Computed values

| formula | space group | method | shear modulus [GPa] | Young's modulus [GPa] | Poisson ratio | density [g/cm³] | hydrostatic bulk modulus [GPa] | universal anisotropy index |
|---|---|---|---|---|---|---|---|---|
| Ga6IrCa2 | C2/m | DFT-r2SCAN | 43.0 | 110 | 0.28 | 6.85 | 82.0 | 0.86 |
| MoBa3O6 | P21/c | DFT-r2SCAN | 30.5 | 83.2 | 0.37 | 5.94 | 102 | 1.7 |
| YPd2Au6 | C2/m | DFT-r2SCAN | 33.7 | 93.7 | 0.39 | 15.4 | 140 | 0.81 |
| CsGeI3 | R3m | r2SCAN+rVV10 | 9.1 | 22.3 | 0.23 | 4.63 | 13.7 | 0.36 |